At the r²SCAN+rVV10//rev-vdW-DF2 level, the reaction Si2H6* → 2 SiH3* on Si-terminated NiSi2(111) precovered with 3.3 acac per nm² (1.54 nm² cell, acac: acetylacetonate) (remark: not checked against measurements) shows a ΔE<sub>rxn</sub> (species adsorbed separately) of -0.82 eV.
At the optB88-vdW//rev-vdW-DF2 level, the reaction Sc(Me-amd)* → Sc* + Me-amd* on Sc/Si-terminated ScSi(010) (axes c < a < b) (Me-amd: N,N'-dimethylacetamidinate) (remark: this method puts whole depositions too far uphill; the program warned about an electronic state) shows a ΔE<sub>rxn</sub> (species adsorbed separately) of 0.98 eV.